{"formula": "tetragonal CHN", "sg": "I4mm", "case": "at 6 GPa", "xc": "HSE06+D3", "mean atomic volume [Å³ per atom]": 9.6}